Relaxed structures from a DFT study of the aqueous cleavage of the Si-H bond of Si(OSiH3)(SiH3)2-H (a cluster model of silicon's native oxide) by F⁻ with NH4⁺; 3 further explicit waters, its parts already together

They can include metastable forms and fragments. Learned potentials proposed many of the starting structures.

The reactants' complex (1 F, 20 H, 1 N, 4 O and 4 Si atoms, singlet), relaxed in B3LYP-D4 in a continuum of water:
30
pbc="F F F"
Si -4.139 -1.932 1.045
O -2.708 -2.139 0.272
Si -1.215 -1.38 0.046
Si -0.181 -1.269 2.15
Si -1.659 0.733 -0.875
H -0.525 -2.292 -0.895
F 1.076 -0.285 -0.328
N 1.782 2.034 0.706
O 1.805 0.586 -2.702
O 2.052 3.193 -1.876
O 3.009 -2.071 -0.154
H -4.106 -0.705 1.883
H -5.233 -1.808 0.049
H -4.406 -3.105 1.913
H 1.07 -2.072 2.209
H 0.148 0.131 2.528
H -1.094 -1.801 3.205
H -1.098 1.829 -0.042
H -1.124 0.877 -2.254
H -3.134 0.958 -0.95
H 2.664 2.004 1.228
H 1.05 2.423 1.308
H 1.892 2.626 -0.148
H 1.508 1.063 0.384
H 1.526 0.197 -1.832
H 2.667 0.187 -2.893
H 1.278 3.685 -2.19
H 1.961 2.289 -2.273
H 2.866 -2.546 0.677
H 2.27 -1.411 -0.191

The products' complex (1 F, 20 H, 1 N, 4 O and 4 Si atoms, singlet), relaxed in B3LYP-D4 in a continuum of water:
30
pbc="F F F"
Si 0.382 -1.027 3.112
O 0.93 -0.773 1.597
Si 0.424 -1.232 -0.018
Si 1.819 0.431 -0.933
Si 1.114 -3.483 0.062
H 0.773 2.732 2.831
F -0.166 -1.667 -1.748
N -1.419 2.584 -1.653
O -1.209 -0.878 0.344
O -1.317 0.245 -3.201
O -1.723 1.718 0.993
H 1.504 -0.849 4.07
H -0.697 -0.074 3.487
H -0.157 -2.406 3.274
H 1.93 0.445 -2.419
H 3.208 0.303 -0.402
H 1.348 1.79 -0.53
H 2.125 -3.76 -1.001
H 1.737 -3.899 1.353
H -0.021 -4.42 -0.189
H -1.367 1.72 -2.248
H -0.79 0.359 -4.006
H -2.217 3.157 -1.945
H -0.559 3.13 -1.77
H -1.813 -1.083 -0.386
H -1.526 2.314 -0.643
H -0.875 -0.486 -2.705
H 1.095 2.323 2.276
H -1.537 0.758 0.841
H -0.997 2.026 1.556

An intermediate (1 F, 20 H, 1 N, 4 O and 4 Si atoms, singlet), relaxed in B3LYP-D4 in a continuum of water:
30
pbc="F F F"
Si 1.756 0.369 -3.431
O 0.992 0.32 -1.986
Si 1.641 -0.268 -0.373
Si 1.191 1.75 0.746
Si 0.155 -2.086 -0.486
H 3.015 -0.467 -0.921
F 2.308 -0.861 1.271
N -2.607 1.151 0.721
O 0.69 -1.272 3.33
O -1.563 1.153 -1.874
O -1.882 -0.907 2.479
H 0.796 0.839 -4.464
H 2.263 -0.972 -3.831
H 2.918 1.299 -3.407
H 2.443 2.321 1.324
H 0.262 1.54 1.894
H 0.582 2.809 -0.108
H 0.223 -3.054 0.644
H 0.426 -2.859 -1.735
H -1.258 -1.628 -0.586
H -3.627 1.085 0.637
H -2.374 2.056 1.143
H -2.18 1.096 -0.239
H 1.316 -1.145 2.576
H -0.946 -1.032 2.783
H 0.813 -2.193 3.606
H -2.072 0.529 -2.413
H -0.623 0.837 -1.939
H -2.264 0.379 1.346
H -2.395 -0.788 3.292
